Calculated properties

Crystal & Space group & Method & Imaginary part of the film's refractive index at 365 nm & Film RI at 365 nm \\
\hline
CaCu₄As₃ & P4/mmm, No. 123 & r2SCAN, with independent particles & 2.31 & 2.62 \\
Sr₁₀MnRu₄O₂₀ & I4/mmm, No. 139 & r2SCAN, with independent particles & 0.54 & 2.37 \\
V₄O₇F₅ & P1, No. 1 & r2SCAN+U with the gap of HSE06, with independent particles & 0.41 & 2.20 \\
CuAlOSe & P4/nmm, No. 129 & r2SCAN, with independent particles & 1.43 & 1.91 \\
Nb₅Ge₃B & P6₃/mcm, No. 193 & r2SCAN, with independent particles & 2.38 & 2.90 \\
Zn3WN4 & Pmn21 & r2SCAN with the gap of HSE06, with independent particles & 0.00 & 2.84 \\
Ca₂RuIrO₆ & C2/m, No. 12 & r2SCAN with the gap of HSE06, with independent particles & 0.54 & 2.16 \\
Sr₆BiAl(BO₃)₆ & R3̄, No. 148 & r2SCAN with the gap of HSE06, with independent particles & 0.00 & 1.85 \\